- CuGa2LaPd4 [No. 166]: r²SCAN shear modulus G 24.9 GPa, Young's modulus 69.7 GPa, Poisson's coefficient ν 0.40, density ρ 9.23 g cm⁻³, bulk modulus (K) 115 GPa, Ranganathan–Ostoja-Starzewski anisotropy index 3.0
- La2Cu [I4/mmm]: r²SCAN shear modulus G 20.4 GPa, Young's modulus 52.4 GPa, Poisson's coefficient ν 0.28, density ρ 6.52 g cm⁻³, bulk modulus (K) 40.1 GPa, Ranganathan–Ostoja-Starzewski anisotropy index 0.17